crystal; symmetry; method; result
Mg8PtSn2; Immm; DFT-r2SCAN; bulk modulus 50 GPa
NaBiW2O8; I-4; DFT-r2SCAN; "Bi 6s electron count per atom (filled states) 1.8; centroid of the occupied Bi 6s PDOS (E_VBM = 0) -7.94 eV; Bi 6p electron count per atom (filled states) 1.1; centroid of the occupied Bi 6p PDOS (E_VBM = 0) -4.37 eV; W 5d electron count per atom (filled states) 3.1; centroid of the occupied W 5d PDOS (E_VBM = 0) -4.17 eV"